Computed values

formula  space group  system  theory  remark  result
TiN/o-Hf₀.₅Zr₀.₅O₂/TiN stack in short circuit ((001)-oriented Pca2_1 film, N-terminated (111) electrodes)  -  8 cation planes thick, ordered alloy, rock-salt TiN strained to fit the film, abrupt single-domain model, polarization counted from cubic fluorite, with 1/2 O added and 1/2 H added for each outermost cation at its top interface, polarized toward the top interface  RPBE on r2SCAN+rVV10 geometries  not checked against measurements; an electrode reconstructed; an electrode reconstructed in the reference capacitor; includes any change in the interface's reconstruction  energy change from the stoichiometric interface (relative to O2 and H2 at 0 K, uncorrected) -3.81 eV per OH added
Sb on S's site in free-standing monolayer 1T-ZrS2  -  -  HSE06  a further charge may be stable  highest stable charge 2 e; lowest stable charge -1 e
Si2ON2  Cmc21  interstitial P  HSE06  -  distance from the P atom to its nearest neighbour, Si (charge -3) 2.07 Å
Zn_4 supported on the 0.25 ML (2×2) phase of hcp-bound O on Ru(0001)  -  -  r2SCAN+rVV10  the slab's magnetism may be an artefact; this method missed its lab check; reactions weren't searched for, so a lower one may exist  energy of a form that breaks surface bonds, relative to the lowest intact form -0.91 eV
C on O's site with added H near the interface of amorphous SiO2 on β-Ga2O3(-201)  -  3.2 Å into the β-Ga2O3 from interface 1  HSE06  one site in one model; this method missed its lab check  isotropic C-13 hyperfine coupling of the atom with the most spin (charge state 0) 41.8 MHz
Al₂O₃ on InGaZn₄O₇ (both amorphous)  -  Al atom (bonded to 5 O at 1.82 to 1.92 Å; 4.6 Å from the defect's centre; 2.2 Å into the amorphous Al2O3 from the interface) at an O vacancy with added H (charge +3; 2.6 Å into the amorphous Al2O3 from the interface) in a stack  r2SCAN ΔSCF on HSE06 geometries  atoms' shifts narrowly missed their lab check; one small model of the interface; includes a wider rearrangement of the stack; atoms move off their sites; the passivant doesn't stay bonded at the defect; the frozen core made Al's shifts 12% off in test molecules  core-level Al 2p binding-energy shift (relative to the same atom without the defect) 0.96 eV
H-terminated diamond(111), with one H on each top C atom  -  ordered monolayer of the alkene C14H28 (C-H* + R-CH=CH2 → C-CH2CH2R*, R = dodecyl), 3.65 molecules per nm², 1 per cell  BEEF-vdW on rev-vdW-DF2 geometries  not checked against measurements  reaction energy per molecule (from the uncoated surface and the gas, negative if favourable) -0.65 eV
gas-phase dissociative electron attachment e⁻ + SiCl₂(py) → SiCl(py)⁻ + Cl  -  py: pyridine  CCSD(T)//ωB97X-D3(BJ)  not checked against measurements  thermochemical threshold energy at 0 K 3.16 eV
SiH₄* → SiH₃* + H* on Mo(321) precovered with 5.4 Si/nm²  -  1.11 nm² cell  rev-vdW-DF2  this method missed its lab check on clean surfaces' barriers; an adsorbed state may be short-lived  reverse activation barrier from the separately adsorbed products 0.98 eV
monoclinic HfO2  P21/c  Mg on Hf's site next to Nb on Hf's site, charge 0, spin 1/2, about C1 symmetry, nucleus: Nb with 7 O at 1.84 to 2.31 Å, part of the defect, 4.24 Å from the atom with the most spin  HSE06  this charge is never the stable one  net spin on the atom (in its Voronoi cell) 0.000 electrons
clean (111) facet of bixbyite-structured In₂O₃  -  intact adsorbed hexafluoroacetylacetone (enol), coverage 0.56 per nm²  r2SCAN on r2SCAN+rVV10 geometries  -  shift of the vacuum level by the adsorbate (relative to the adsorbate-free surface) 0.35 eV
Pca2₁ ZrO₂ with 12.5% Gd on cation sites, compensated by vacancies on 3.12% of O sites  -  clamped to the polar phase's (001) plane at +2% biaxial strain, in its own lowest orientation, one quasi-random Zr28Gd4O62 cell  r2SCAN+rVV10  -  effective coordination number of Gd 6.9; mean bond length of Gd 2.345 Å; effective coordination number of Zr 6.4; mean bond length of Zr 2.143 Å; effective coordination number of O 3.3; mean bond length of O 2.157 Å
Ag  #225  suspended (111)-oriented film, 1.19 nm in thickness,, 5 atomic layers, with 6.9 F atoms/nm² adsorbed in an ordered layer on the top face  PBEsol on rescaled r2SCAN geometries  not checked against measurements  adsorption energy per F atom (against ½ F2, negative if bound, without zero-point energy) -2.37 eV
breaking of the Zn-S bond in a cluster model of ZnS, Zn(OH)(H₂O)₂-SH, on reaction with OH⁻ in the aqueous phase  -  3 further explicit waters, etchant at 1 mol/L, hydrolysis  B3LYP-D4/C-PCM  this method missed its lab check; the metal has fewer neighbors than in many solids, so may react far more easily than its film; the metal may hold too few waters; ωB97M-V's barriers on metals are below measured ones  Gibbs energy rise at 25 °C (between the two points that set ωB97M-V's barrier) 63.2 kJ/mol
F on O's site in amorphous In-Ga-Zn oxide (In:Ga:Zn = 2:1:1)  -  at an O site originally bonded to Ga at 1.83 Å, Ga at 1.88 Å, In at 2.12 Å  HSE06 (relaxed in HSE06)  a learned potential made the glass; not checked against measurements; one site in one model  Fermi level, counted upwards from the conduction band minimum, at which the ion takes two electrons and parts into a neutral O vacancy and a distant ion (charge +1) 0.59 eV
the first transition state in the aqueous cleavage of the Si-O bond of Si(OH)F2-OSiH3 (a cluster model of SiO2) by H3PO4  -  1 further explicit water, etchant at 1 mol/L, associative path; at this point: Si-O forms  B3LYP-D4/C-PCM  -  Si-O distance (bond to the leaving group) 1.607 Å; magnitude of the imaginary frequency 151 cm-1; Si-O distance (forming bond) 2.290 Å; angle between the forming bond and the bond to the leaving group 81 degrees